When a free-standing 2D crystal of cadmium(II) chloride (CdCl2) is calculated with DFT-PBEsol, the unit-cell parameter a is 3.815 Å and the separation of the outermost nuclei along the surface normal is 2.876 Å.
When the (11-20) surface plane of AlBN2 [P3m1] (7.2 Å slab) is calculated with PBE0@PBE, the ionization energy is 6.20 eV.
We ran DFT (LDA) on a Mg_{Al} center in CuGaAl4O8 [F-43m] (1/8 substitution) and found that its unit-cell parameter a is 8.033 Å, its mean dopant–neighbour distance over the 6 closest atoms is 2.018 Å and its change in cell volume per atom is 0.792 %.
When SnGeS3 [P21/c] is calculated with rVV10, the mean S NN distance is 2.257 Å.
When lead zirconate titanate 50/50 (Pb2ZrTiO6) [Pm] is calculated with DFT-r2SCAN, the unit-cell parameter a is 4.030 Å, the unit-cell edge length b is 7.976 Å and the lattice parameter c is 4.299 Å.
When a neutral I_{Br} center in ordered CsI0.5Br0.5 [I4/mmm] (32-atom supercell at -0.8% (001) epitaxial strain) is calculated with HSE06@PBE, the calculated maximum gap around the Fermi energy is 5.184 eV and the calculated HOMO-LUMO energy gap ΔE_HL is 5.184 eV.
When the (010) surface plane of beta-digallium triselenide [Cc] (11.7 Å slab) is calculated with HSE06@PBE, the calculated bandgap energy is 2.15 eV. When bulk Ga2Se3 (β, Cc) is measured, the band gap is 1.98 eV (300 K, electrical).
When the (11-20) surface plane of HgGaAlO4 [R3m] (6.3 Å slab) is calculated with DFT-PBEsol, the ionization energy is 6.55 eV.
We ran DFT-PBEsol on the (001) surface plane of ordered Sn0.5Ge0.5O2 [P21/c] (9.8 Å slab) and found that its ionization energy is 7.56 eV.
We ran r²SCAN+rVV10 on a free-standing 2D crystal of Sb2Ge3O9 [P63/m] (layer count 1) and found that its electron band mass is 5.75 m_0.
We ran DFT-PBE on the (110) surface plane of Na2SeO [P4/mmm] (4.1 Å slab) and found that its average DOS within approximately ±0.2 eV of the Fermi level is 1.050 states/eV per atom.
When the (11-20) surface plane of SnPbGe2 [P3m1] (4.5 Å slab) is calculated with DFT-PBE, the calculated bandgap energy is 0.37 eV.